DFT results

Calculations on GaAlN2 (space group R3m, #160) (at p = 6 GPa) with PBEsol on HSE06 bands with spin–orbit coupling (remark: doubtful) yield a c-axis hole mobility at room temperature of 17.31 cm²/Vs. Experimentally, Al0.5Ga0.5N (alloy, wurtzite, P63mc) has a hole mobility of 2.7 cm²/(V s) (film, 2.2e+17 carriers per cm³, p-type, Mg-doped, on AlN/sapphire template).
Calculations on ZnSiN2 (space group R3m) (at 2.5 GPa) with PBEsol on HSE06 bands with spin–orbit coupling (remark: doubtful) yield a c-axis hole mobility at room temperature of 12.33 cm²/Vs.